FHf18N11Zr6 (Cm) | HSE06 hybrid DFT | mean density of states in a window of roughly ±0.4 eV centred on E_F 0.452 states/eV per atom
BaZnAl3 (I4mm) | HSE03 | mean density of states in a window of roughly ±0.4 eV centred on E_F 0.298 states/eV per atom
As4Rh6Sc (P-6m2), Sb_As center (9-fold site), substituted fraction x = 1/12 | HSE06 hybrid DFT | mean density of states in a window of roughly ±0.4 eV centred on E_F 0.385 states/eV per atom
AlCd2LiSe4 (I-4), Sn_Al center, substituted fraction x = 1/5 | DFT (PBEsol) | energy of substitution 2.0 eV